Computed values

HSE06 gives the point defect V_N in Ge₂ON₂ (space group Cmc2₁) (remark: further charges may be stable) a transition level above valence band (+3/+1) of 0.52 eV, a transition level below conduction band (+3/+1) of 3.91 eV, a transition level above valence band (+1/0) of 2.77 eV, a transition level below conduction band (+1/0) of 1.67 eV, a transition level above valence band (0/-1) of 2.82 eV and a transition level below conduction band (0/-1) of 1.61 eV. r²SCAN+rVV10 gives a (0 1 0)-oriented surface of Rb₂TeSe₂ (space group Cmc2₁) (Te termination above 2 Se) a filled surface states above valence top of 0.36 eV and a tensile surface stress averaged over directions of 0.0 N/m. r²SCAN gives the (001) surface of CuMnCrO4 (space group Imma) (ending in Cu over 2 O, from the bulk band edges) an electron affinity of 3.90 eV. r²SCAN+rVV10 predicts that a (0001)-oriented surface of ordered Sn₀.₅Ge₀.₅Te (space group R-3m) (half a layer of Ge termination above Te, from the bulk band edges) has an electron affinity of 4.03 eV. PBE0 predicts that the N_O–Lu_Hf pair in monoclinic HfO₂ (space group P2₁/c) (remark: the host may rearrange around Lu_Hf–N_O(+4); the host may rearrange around Lu_Hf–N_O(+3)) has a transition level above valence band (+4/+3) of 1.07 eV. r²SCAN with HSE06 band edges gives F on Se's site in CuZn2InSe4 (space group I-42m) (in the growth that favours it most) a formation energy with Fermi level at valence band top (charge +1) of 0.63 eV, a formation energy with Fermi level at valence band top (charge 0) of 1.88 eV and a formation energy with Fermi level at valence band top (charge -1) of 2.89 eV. r²SCAN predicts that a (1 0 0)-oriented surface of Sc-Rh-Cu-Ga compound Sc₂RhCuGa₄ (space group Amm2) (Ga termination above Ga and ScRh) has a work function of 4.39 eV. r²SCAN gives a (10-11)-oriented surface of Li-Dy-Sn compound LiDySn (space group P6₃mc) (Sn termination above Sn and Li₂Dy₃) a work function of 3.66 eV. r²SCAN with HSE06 band edges predicts that the point defect C_O in sodium mercury oxide (Na₂HgO₂) (space group I4/mmm) has a unpaired electrons (charge +2) of 0.00, a unpaired electrons (charge +1) of 1 and a unpaired electrons (charge 0) of 0.00. r²SCAN with HSE06 band edges gives the point defect P_S in sodium sulfide (NaS₂) (space group I-42d) (on the 16e position, fractional coordinates 0.12, 0.65, 0.65) an emission width at 300 K (electron capture at charge 0) of 0.41 eV. HSE06 predicts that the (11-20) surface of delafossite LaCuO2 (space group R-3m) (ending in LaCuO2 over LaCuO2, from the bulk band edges) has an electron affinity of 0.86 eV. r²SCAN+rVV10 with HSE06 band edges gives the point defect O_As in chalcopyrite CdGeAs₂ a transition level above valence band (+1/0) of 0.26 eV, a transition level below conduction band (+1/0) of 0.26 eV, a transition level above valence band (0/-1) of 0.34 eV and a transition level below conduction band (0/-1) of 0.18 eV. r²SCAN+U predicts that a (1 1 1)-oriented surface of magnesium nickel oxide (Mg₅NiO₆) (space group C2/m) (Mg₂O₂ termination above MgNiO₂) has an outer atoms move out from slab middle (O) of 0.01 Å and an outer atoms move out from slab middle (Mg) of -0.07 Å. r²SCAN with HSE06 band edges gives the point defect S_N in MgB₉N (space group R-3m) (under the most favorable growth conditions for the defect) a formation energy with Fermi level in mid gap of 0.93 eV. r²SCAN predicts that a (0 1 0)-oriented surface of mercury phosphide (HgP₂) (space group Pna2₁) (P termination above Hg, from the bulk band edges) has an electron affinity of 3.71 eV. r²SCAN predicts that the (001) surface of HfTeO5 (space group C2/c) (ending in half a plane of Te over O) has a calculated gap at face of 1.80 eV. HSE06 predicts that the (011) surface of CuSeO4·5H2O (space group P-1) (ending in O (out of OH2) over 2 H (out of OH2) and H, from the bulk band edges) has an ionization energy of 8.25 eV. r²SCAN+rVV10 with HSE06 band edges predicts that the point defect Hᵢ in rubidium titanium bromide (RbTi₂Br₉) (space group P2/c) (under the most favorable growth conditions for the defect) has a formation energy with Fermi level at valence band top (charge +1) of -0.39 eV, a formation energy with Fermi level at valence band top (charge 0) of 1.48 eV and a formation energy with Fermi level at valence band top (charge -1) of 3.59 eV. r²SCAN with HSE06 band edges predicts that the point defect F_O in bismuth oxide (Bi₂O₃) (space group P2₁/c) (at (0.22, 0.56, 0.57), Wyckoff 4e, for the growth condition that minimizes the defect's E_f) (remark: further charges may be stable) has a formation energy with Fermi level in mid gap of -0.02 eV. HSE06 gives the point defect C_Sb in strontium zinc antimonide (SrZn₂Sb₂) (space group P-3m1) a transition level above valence band (0/-1) of 0.01 eV and a transition level below conduction band (0/-1) of 0.36 eV. HSE06 gives Mg on Cu's site in Ca3Cu2Zn2As4 (space group P-3m1) a transition level above valence band (+1/0) of 0.67 eV and a transition level below conduction band (+1/0) of 0.00 eV. r²SCAN+rVV10 with HSE06 band edges predicts that Ge on W's site in 2H-WS2 (space group P63/mmc) has a transition level above valence band (0/-1) of 0.34 eV, a transition level below conduction band (0/-1) of 1.23 eV, a transition level above valence band (-1/-2) of 0.92 eV and a transition level below conduction band (-1/-2) of 0.66 eV. r²SCAN predicts that a (0 0 1)-oriented surface of strontium lutetium copper selenide (SrLuCuSe₃) (space group Cmcm) (half a layer of SrCuSe termination above Se, from the bulk band edges) has an ionization energy of 4.76 eV. r²SCAN gives electron self-trapping in CuPt-type In₀.₅Ga₀.₅P (remark: no self-trapped carrier was found) a trapping energy of 0.00 eV. r²SCAN predicts that a (10-10)-oriented surface of Nb-Rh-Al compound Nb₂RhAl₃ (space group P6₃/mmc) (Nb₂Al termination above 2 Al) has an outer atoms move out from slab middle (Nb) of -0.35 Å and an outer atoms move out from slab middle (Al) of 0.05 Å. r²SCAN+rVV10 gives the Ca-Pd-Ga compound Ca₂PdGa (space group R3m) a volume of 28.7 Å³/atom. r²SCAN gives mercury beryllium selenide (HgBeSe₂) (space group I-42d) a volume of 22.4 Å³/atom. r²SCAN gives a (1 0 0)-oriented surface of half-Heusler TiPtGe (half a layer of Pt termination above TiGe) a surface energy of 2.17 J/m2. r²SCAN gives a dilute Al dopant in Y-Mg-Cu compound YMgCu₄ (space group F-43m) (remark: it replaces Cu; with a chemical potential of -0.24 eV for the replaced atom) a heat of solution from its element of -0.80 eV. DD-RSH-CAM gives interstitial H in CaAg2O4 (space group I41/a) (remark: further charges may be stable) a transition level above valence band (+1/0) of 1.99 eV and a transition level below conduction band (+1/0) of 0.98 eV. r²SCAN predicts that the point defect V_Se (q = 0) in ordered ZnSe₀.₅S₀.₅ (space group P3m1) (μ_Se at the Se-rich limit) has a unrelaxed formation energy of 4.50 eV and a change of net moment of 0.0 μB. HSE06 predicts that the (100) surface of NbOI2 (space group C2) (ending in I over I and Nb2O2, from the bulk band edges) has an electron affinity of 4.15 eV.